Compound & Symmetry & System & Method & Remark & Specific surface energy [J/m²] \\
\hline
O32 Sr23 Zn1 Zr4 & Cm & (001)-oriented surface & r²SCAN & - & 0.65 \\
Mo$_{2}$AlC MAX phase & P6$_{3}$/mmc & (10$\bar{1}$0)-oriented surface & r²SCAN & - & 1.93 \\
Si$_{2}$C$_{2}$H & P$\bar{3}$m1 & (0001)-oriented surface & r2SCAN+rVV10 & - & 0.15 \\
Mo1 N18 Ta35 & Cm & (201)-oriented surface & r²SCAN & - & 2.94 \\
CaZr2WO8 & I-42m & (001) surface & r²SCAN & - & 0.69 \\
Al2 In1 P3 & Cc & (101)-oriented surface & r²SCAN & - & 0.93 \\
Cl2 Cs4 Pd1 Te2 & Cmmm & (010)-oriented surface & r2SCAN+rVV10 & - & 0.38 \\
MoTeSe & C2/m & (100) surface & r2SCAN+rVV10 & - & 0.17 \\
Ga2 N2 Ti3 & P$\bar{3}$m1 & (10$\bar{1}$1)-oriented surface & r²SCAN & - & 1.63 \\
LiNbO3-type MgSnO$_{3}$ & - & (01$\bar{1}$2)-oriented surface & r²SCAN & may be polar & 1.87 \\
Mg1 O6 Sr2 Te1 & C2/m & (011)-oriented surface & r²SCAN & - & 1.38 \\
LuGa3 & P63/mmc & (10-11) surface & r2SCAN+rVV10 & - & 1.28 \\
Tc2 V3 & I4/mmm & (102)-oriented surface & r²SCAN & - & 3.51 \\
ordered Ta$_{2}$Se$_{0.5}$S$_{0.5}$ & P4/nmm & (001)-oriented surface & LDA & - & 0.16 \\
Ag3 O12 Ta4 & Im$\bar{3}$ & (310)-oriented surface & r²SCAN & - & 1.18 \\
Pt2 Sr3 & R$\bar{3}$ & (11$\bar{2}$0)-oriented surface & r2SCAN+rVV10 & - & 0.75 \\
MnIrB & Cmcm & (111) surface & r²SCAN & - & 1.99 \\
Ba6 Cu4 In1 O10 S4 Sc3 & Amm2 & (113)-oriented surface & r²SCAN & - & 0.81 \\
Ce2 K1 Li1 O5 & I4/mcm & (102)-oriented surface & r²SCAN & - & 0.71 \\
La1 N9 Ti6 & P$\bar{3}$1m & (11$\bar{2}$3)-oriented surface & r²SCAN & may be polar & 1.32 \\
K4 Se4 Sn1 & Pnma & (011)-oriented surface & r²SCAN & - & 0.20 \\
Al1 Ge1 Si2 Zr2 & Amm2 & (102)-oriented surface & r²SCAN & - & 1.60 \\
Pb2WMoO8 & I-4 & (112) surface & r2SCAN+rVV10 & - & 0.52 \\
Ti5C4O2 & R-3m & (0001) surface & r²SCAN & - & 0.04 \\
Sc4V7C9 & Cm & (201) surface & r²SCAN & - & 1.63 \\
F2 Ge1 Se1 & Pna2$_{1}$ & (010)-oriented surface & r²SCAN & - & 0.05 \\
Ag1 Br3 Pb3 Se4 Si1 & P6$_{3}$ & (10$\bar{1}$0)-oriented surface & r²SCAN & - & 0.18 \\
ZrNi4Ge2 & P42/mnm & (110) surface, no spin & LDA & - & 2.20 \\
BaSn2Te2 & P-3m1 & (11-21) surface & r2SCAN+rVV10 & perhaps lowered by a distortion & 0.45 \\
α-AgVO$_{3}$ & - & (021)-oriented surface & r²SCAN & - & 0.45 \\
In1 O6 Te1 Tl1 & Cmmm & (001)-oriented surface & r2SCAN+rVV10 & - & 1.36 \\
Ag2 O4 V1 & R$\bar{3}$m & (11$\bar{2}$3)-oriented surface & r²SCAN & - & 0.59 \\